DFT results

## clean TiN(100) surface, reaction [C2H5O]* + Mo(CO)6 → [C2H5O]Mo(CO)5* + CO at a full inhibitor layer of ethanol (bound by EtOH → C2H5O* + ½ H2; 6.7 per nm²), cell footprint 1.78 nm², gas pressure set to 10 Pa
transition-state theory on r2SCAN+rVV10 results
remark: not checked against measurements; from a constrained structure, not a true saddle; its electronic state is in doubt; the final products' energy is unknown; with estimated vibrations
log10 of the net rate per site in s⁻¹, ignoring competing reactions (150 °C): -47.0
log10 of the net rate per site in s⁻¹, ignoring competing reactions (250 °C): -38.4
log10 of the net rate per site in s⁻¹, ignoring competing reactions (350 °C): -32.5

## amorphous HfO2 with 6.7 OH per 100 Å² of surface, reaction O-H* + Hf(OiPr)4 → O-Hf(OiPr)3* + iPrOH (Hf(OiPr)4 = tetraisopropoxohafnium), cell footprint 2.39 nm², gas pressure set to 10 Pa
transition-state theory on HSE06-D3(BJ)//r2SCAN+rVV10 results
remark: r2SCAN+rVV10 missed its lab check on sticking probabilities; one patch of a glass that a learned potential made
log10 of the net rate per site in s⁻¹, ignoring competing reactions (150 °C): 0.0
log10 of the net rate per site in s⁻¹, ignoring competing reactions (250 °C): 3.2
log10 of the net rate per site in s⁻¹, ignoring competing reactions (350 °C): 4.0
log10 of the net rate per site in s⁻¹, ignoring competing reactions (450 °C): 4.0